ZrNi$_{2}$Al$_{5}$ (I4/mmm) (averaged over orientations, single crystal with fully diffuse surfaces) was studied in r²SCAN + a Boltzmann size-effect model (remark: not checked against measurements; its bulk resistivity comes from a calculation that missed its lab check), where its ρ$_{film}$ (5 nm, 295 K) equals 36.7 μΩ·cm, its ρ$_{film}$ (10 nm, 295 K) equals 26.8 μΩ·cm, its ρ$_{film}$ (20 nm, 295 K) equals 21.4 μΩ·cm and its ρ$_{film}$ (50 nm, 295 K) equals 18.0 μΩ·cm.